Simulation summary

At the r2SCAN with semicore states level, an O atom (bonded to 1 In, 1 Ga and 1 Zn at 1.81 to 2.12 Å) in amorphous InGaZnO4 quenched at 270 K/ps (defect-free, quenched sample 2) (remark: such values missed their lab check; a learned potential made the glass) shows a quadrupole coupling C_Q of ¹⁷O of 5.31 MHz.